{"formula": "triclinic MoCo3SiGe3", "sg": "P1, triclinic", "xc": "WC", "remark": "doubtful: it includes the strain energy of another functional's geometry", "formation energy from the elements [eV/atom]": -0.19}
{"formula": "BaLaF5", "sg": "C2/c", "case": "neutral F vacancy (3-fold site), 28-atom cell", "xc": "HSE06", "calculated largest eigenvalue gap in the neighborhood of the Fermi level [eV]": 6.585, "calculated energy gap between occupied and unoccupied states [eV]": 1.512, "M_tot per cell [μ_B]": 1, "largest on-site spin moment [μ_B]": 0.072}